First-principles data

Calculations on CsNiI3 in P63/mmc with HSEsol (remark: not the ground state) yield a maximum spin magnetic moment on a single atom of 1.538 Bohr magnetons.
Calculations on Ge3Bi11SeTe21 in P31m with rVV10 yield a maximum spin magnetic moment on a single atom of 0.199 Bohr magnetons.